Task: estimate the DFT-r2SCAN result for Ti3VSi2 [Cmmm].
Answer: D(E) averaged from about 0.2 eV below to about 0.2 eV above E<sub>F</sub> 0.714 states/eV per atom, direction-averaged Drude plasma frequency 3.395 eV and (ρλ)_avg over directions 13.21 10⁻¹⁶ Ω m²

Task: estimate the r2SCAN+rVV10 result for GeSn [Pmna].
Answer: D(E) averaged from about 0.2 eV below to about 0.2 eV above E<sub>F</sub> 0.072 states/eV per atom